First-principles data

- gaseous Ru(allyl)(CO)2, name: (allyl)dicarbonylruthenium: CCSD(T)//ωB97X-D3(BJ) (remark: not checked against measurements) vertical ionization energy 8.45 eV, adiabatic ionization energy 7.20 eV, vertical electron affinity 1.74 eV, adiabatic electron affinity 1.95 eV, anion vertical detachment energy 2.08 eV
- bare AlN(10-10), ordered monolayer of the carboxylic acid C5H10O2 (R-COOH → RCOO* + H*, R = butyl, H* on a surface anion), 4.32 molecules per nm², 2 per cell: optB88-vdW on rev-vdW-DF2 geometries (remark: this kind of calculation missed its lab check; such changes were mostly too negative) change in work function on coating (the step in the vacuum level, with no band bending) -0.81 eV
- iodine-doped In$_{2}$O$_{3}$ (Ia-3) containing 4.8×10²⁰ cm⁻³ of substitutional I_O (1.04% of that sublattice), periodic array of neutral dopants, at the undoped r2SCAN lattice, no spin-orbit coupling: LAK on r2SCAN geometries (remark: not checked against measurements) shift on doping of the lowest level into which the valence band edge splits -0.029 eV, spectral weight of the lowest level into which the valence band edge splits 88 %, shift on doping of the second-lowest level into which the valence band edge splits 0.068 eV, spectral weight of the second-lowest level into which the valence band edge splits 7 %
- the aqueous cleavage of the Si-O bond of Si(OH)3-OSi(OH)3 (a cluster model of SiO2) by HF, 1 further explicit water, etchant at 1 mol/L, associative path: ωB97M-V/SMD//B3LYP-D4 (remark: this method missed its lab check; the change with temperature is unreliable) Gibbs energy barrier at 80 °C (largest rise from the reactants or any minimum reached first) 76.0 kJ/mol, log10 of the Eyring rate per bond in s⁻¹ (80 °C, 1 mol/L of etchant) 1.6
- Y substituting for Hf at the ($\bar{1}$11) twin boundary in monoclinic HfO$_{2}$, substituting for Hf 1.0 Å from the boundary plane, charge -1, one solute atom per 1.32 nm²: r2SCAN meta-GGA (remark: not checked against measurements; no finite-size charge correction; the two grains differ in potential) segregation energy from a substitutional site in bulk HfO2 (negative if bound) -0.70 eV
- atomic hydrogen incorporated interstitially just below the (100)-oriented Cu surface, the most weakly bound atom of an adsorbed layer of 10.2 H atoms/nm² (6 per cell), with the others left on the surface, most stable site 2.15 to 4.3 Å deep: rev-vdW-DF2 (remark: metastable, as a structure with another adatom moved lies lower) height of H above the clean surface's top atoms -3.41 Å, distance from H to the nearest Cu 1.79 Å, distance from H to the nearest other H of the layer 5.38 Å, Bader charge of H -0.22 e
- SiHI$_{2}$(ads) on CoSi(100) (Co/Si-terminated, precovered with Cp at 1.9 × 10¹⁴ cm⁻²), 1.56 nm² cell: optB88-vdW//rev-vdW-DF2 (remark: the same calculation in rev-vdW-DF2 missed its lab check on clean surfaces; the clean surface's cell may differ in width) change in adsorption energy from the clean surface (positive if weaker) 0.17 eV
- the reaction Ti(N(CH3)2)2(NH2)Cl* + H* → Ti(N(CH3)2)2(NH2)* + HCl* on N/Ti-terminated TiN(100): RPBE//rev-vdW-DF2 (remark: the saddle is only one stage's, and another may be higher; freeing the products takes more than this barrier; DFT didn't follow the whole path; a reactant or product has no intact minimum) activation barrier from the separately adsorbed reactants 2.33 eV